Computed values

crystal  symmetry  case  functional  result  experiment
L12 MnPt3  -  parallel spins  r2SCAN+SOC  net spin moment 1.14 μ_B/atom  MnPt3 (Cu3Au type, Pm-3m): saturation moment per atom = 1.03 μB (77 K)
Ta2InSe2S2  Imm2  -  PET-OMat-S (machine-learned potential)  volume per atom 23.4 Å³/atom  -
Mn2N  Pnnm  -  PET-OMat-S (machine-learned potential)  lowest optical phonon frequency at Γ (imaginary shown as negative) 154.3 cm⁻¹  -
Ti6Cd2P  P-62m  -  WC  DOS within ~0.2 eV of E_F 1.452 states/eV per atom  -